Simulation summary

With transition-state theory on r2SCAN+rVV10 (no better than guessing on published processes), we obtain for the initial uptake of pentakis(dimethylamido)tantalum after the inhibitor acetic acid (100 Pa; a layer with a one-molecule gap in each cell wherever it stays, which leaves SiOCH with none) on clean Cu(111) vs. SiOCH modelled as methylated a-SiO2 with 2.8 Si-CH3/nm² and 1.4 OH/nm² (precursor pressure of 10 Pa) (remark: this method missed its lab check on sticking probabilities; first steps on ideal surfaces, not a film's selectivity; one patch of a glass that a learned potential made; the slab may have a lower form; this approach missed its lab check on selectivity; uptake on Cu(111) is rough) a log10 of the uptake rate on Cu(111) over that on SiOCH (150 °C) of -16.1, a log10 of the uptake rate on Cu(111) over that on SiOCH (250 °C) of -14.1 and a log10 of the uptake rate on Cu(111) over that on SiOCH (350 °C) of -12.7.